Computed values

orthorhombic PtSnSe (Pca2_1, No. 29) by r²SCAN => hole conductivity effective mass (directional harmonic mean) 0.316 m0
Li2ScMnS4 (P2/m), Cd substituting for Sc, 1 in 4 by r²SCAN => unit cell dimension a 6.251 angstrom, b 3.634 angstrom, unit-cell edge length c 6.375 angstrom, ⟨d⟩ from the doped site to its 6 NNs 2.653 angstrom, change in cell volume per atom 0.318 %
In2CrAlO6 (R3), Hg substituting for Al, 1 in 4 by GGA-PBEsol => net spin magnetic moment per cell 11 Bohr magnetons, largest on-site spin moment 2.513 Bohr magnetons
Ca3Sn (P63/m) by PBEsol+D3(BJ) (remark: doubtful: it includes the strain energy of another functional's geometry) => ΔH_f -0.55 eV atom⁻¹
Mg5In (Amm2) by vdW-DF (remark: doubtful: it includes the strain energy of another functional's geometry) => ΔH_f -0.01 eV atom⁻¹
(0 1 0)-oriented monoclinic Y6C2NTe3 surface (C2/m, No. 12), t_film = 11.3 Å by HSE (remark: doubtful: it includes the strain energy of another functional's geometry) => surface energy per unit area 1.20 J m⁻²
(1 1 0)-oriented tetragonal TaPtZn2 surface (P4mm, No. 99), t_film = 8.0 Å by r²SCAN => surface energy per unit area 1.87 J m⁻²
trigonal ordered Ga0.5Al1.5NAs (P3m1, No. 156) by MS2 => DOS within ~0.4 eV of E_F 0.096 states/eV per atom
(1 1 0)-oriented tetragonal V5Sb4 surface (I4/m, No. 87), t_film = 13.8 Å by LDA => DOS within ~0.2 eV of E_F 0.757 states/eV per atom
cubic MnGa4 (Im-3m, No. 229), Al-for-Mn substitution, 1-in-8 replacement by r²SCAN => ΔE_sub 2.92 eV
stibnite antimony(III) sulfide (Pnma, No. 62), Pb-for-Sb substitution (3-fold site), 1-in-16 replacement by rVV10 => ΔE_sub 0.24 eV
(0 1 0)-oriented orthorhombic Ca2MgPd2 surface (Immm, No. 71), t_film = 11.7 Å by r²SCAN => surface energy per unit area 1.02 J m⁻²